Calculated properties

When Cr3 Sb8 W1 in P422 (-2.4% biaxial strain in the (110) plane) is calculated with PBEsol+DMFT, the largest lasting moment of a d shell in the paramagnet is 3.745 μB and the largest instantaneous moment of a d shell is 3.940 μB.
We ran PBEsol+DMFT on Na2 Rh1 in Fm-3m (at 3 GPa) and found that its largest lasting moment of a d shell in the paramagnet is 0.560 μB, its largest instantaneous moment of a d shell is 0.963 μB and its mass enhancement of the quasiparticles is 2.464.
When Fe1 O2 in P42nm (-0.8% uniaxial strain along [100]) is calculated with PBEsol+DMFT, the largest lasting moment of a d shell in the paramagnet is 1.953 μB, the largest instantaneous moment of a d shell is 2.385 μB and the mass enhancement of the quasiparticles is 4.713.
When Cu2InSbO6 in R3 is calculated with PBEsol+DMFT, the largest lasting moment of a d shell in the paramagnet is 0.934 μB and the largest instantaneous moment of a d shell is 0.971 μB.
When ZrRu3C in Pm-3m is calculated with PBEsol+DMFT, the largest lasting moment of a d shell in the paramagnet is 0.069 μB, the largest instantaneous moment of a d shell is 1.526 μB and the mass enhancement of the quasiparticles is 1.176.
We ran PBEsol+DMFT on C2 Sb2 Ti3 V1 in P3m1 and found that its largest lasting moment of a d shell in the paramagnet is 0.154 μB, its largest instantaneous moment of a d shell is 1.828 μB and its mass enhancement of the quasiparticles is 1.144.
When TiB in Pnma is calculated with PBEsol+DMFT, the largest lasting moment of a d shell in the paramagnet is 0.098 μB, the largest instantaneous moment of a d shell is 1.576 μB and the mass enhancement of the quasiparticles is 1.149.
When Ge1 S4 V1 in I41md is calculated with PBEsol+DMFT, the largest lasting moment of a d shell in the paramagnet is 0.647 μB, the largest instantaneous moment of a d shell is 1.842 μB and the mass enhancement of the quasiparticles is 1.782.